First-principles data

Q: What does DFT (LDA) give for NaAuZn2Sn in I4mm (on the lattice of SrAuZn2Sn)?
A: The density of electronic states g(E) within roughly 0.2 eV on either side of the Fermi level is 0.392 states/eV per atom.

Task: estimate the DFT (LDA) result for CaPdGa2Sn in I4mm (on the lattice of CaPdGa2Ge).
Answer: density of electronic states g(E) within roughly 0.2 eV on either side of the Fermi level 0.323 states/eV per atom

Task: estimate the DFT-PBEsol result for orthorhombic TaNb2MoC4 in Pmm2.
Answer: density of electronic states g(E) within roughly 0.2 eV on either side of the Fermi level 0.411 states/eV per atom, G_Hill 215.7 GPa, VRH-averaged elastic modulus E 532.8 GPa, ν (Hill average) 0.235, longitudinal sound velocity v_l (polycrystalline) 7.956 km s⁻¹ and transverse elastic wave velocity in the polycrystal 4.683 km s⁻¹

Task: estimate the OFR2 result for hexagonal Ga3Ru2Sr in P6/mmm.
Answer: density of electronic states g(E) within roughly 0.2 eV on either side of the Fermi level 0.733 states/eV per atom